Simulation summary

Task: estimate the HSE result for oxygen-vacancy–selenium complex near the interface of an amorphous SiO2 film on amorphous InGaZnO4 (0.8 Å into the amorphous InGaZnO4 from interface 1) (remark: one site in one model).
Answer: net spin moment, q = +1 1 μB, d_min of the Se atom (bond to Si, q = +1) 2.313 Å, IAO charge of the Se atom, charge state +1 0.02 e and largest local magnetic moment by Hirshfeld analysis, on Se, charge state +1 0.63 μB